First-principles data

(100)-oriented orthorhombic Al₄GaPAs₄ surface (Imm2, orthorhombic), 8.0 Å film | HSE12s+SOC | IP 5.89 eV
(112̄0)-oriented rhombohedral ZnSe surface (R3m, rhombohedral), 6.0 Å film | DFT (r2SCAN) | surface formation energy 0.41 J m-2; vs measured: ZnSe (F-43m): surface energy = 0.6 J/m² ((110) face, fracture energy, fracture experiments)
tetragonal BiOCl (P4/nmm, tetragonal), sheet, 1 layer | rev-vdW-DF2 | formation energy from the elements -1.40 eV per atom
HgTeSe2 (C2/m), sheet, 5 layers | HSE06+D3 | mean nearest-neighbour distance 2.575 angstrom | vertical height h between the lowest and highest atoms 17.97 angstrom | average layer-to-layer distance 3.846 angstrom
(112̄0)-oriented trigonal HfLaSbO₆ surface (P312, trigonal), 5.4 Å film | hybrid DFT (HSE06) | mean nearest-neighbour distance 1.953 angstrom | film thickness measured between the outermost atomic centers 4.505 angstrom | shortest interatomic distance d_min 1.863 angstrom
tetragonal BiPd₄Pt₄ (I4/mmm, tetragonal) | hybrid DFT (HSE06) | mean density of states in a window of roughly ±0.4 eV centred on EF 0.689 states/eV per atom
orthorhombic AlPtNi (Pnma, orthorhombic) | mBEEF | volume per atom 12.7 Å^3/atom
vacancy-ordered double perovskite SnRb₂Cl₆, Sr dopant on a Rb site (Sr_Rb), 1 in 8 | DFT (PBEsol) (remark: doubtful: the moment doesn't fit the electron count, so bands are partly filled on this k-mesh) | cell spin magnetic moment 0.748 Bohr magnetons | largest single-site spin moment (m_max) 0.240 Bohr magnetons
(112̄0)-oriented hexagonal PdScSi surface (P6̄m2, hexagonal), 8.4 Å film | DFT (r2SCAN) | vacuum work function 4.09 eV
trigonal Y₂CI₂ (P3̄m1, trigonal), sheet, 2 layers | optB86b-vdW | IP 5.20 eV
monoclinic SnGe₃S₂TeSe (Cm, monoclinic) | hybrid DFT (HSE06) | calculated band gap 0.31 eV
(010)-oriented orthorhombic Au₂CsP surface (Cmcm, orthorhombic), 14.4 Å film | DFT (r2SCAN) | IP 3.25 eV